As2MgP4Zn2 (space group P-42m, no. 111) by PBEsol (remark: doubtful: it includes the strain energy of another functional's geometry) -> excess enthalpy over a mechanical mixture of P-43m Mg3As2P4 and P-43m Zn3As2P4 0.610 meV per atom